First-principles data

According to HSE06 ΔSCF on r2SCAN+rVV10 geometries, a surface O atom (bonded to H and Si, and to Sc of the adsorbate; 0.2 Å above the adsorbate-free surface's top heavy atom) beside intact adsorbed Sc(MeCp)3 on α-cristobalite SiO2(101) with 4.9 Q³ silanols/nm² (θ = 0.61 nm⁻²) (remark: its lab check passed, but had no case like this; partly dissociated, with a bond stretched by over 18%) has a core-level O 1s binding energy (from the vacuum level of the adsorbate-free surface, calibrated to one measured line) of 538.84 eV and a core-level O 1s binding-energy shift (relative to the substrate's own line) of 0.88 eV.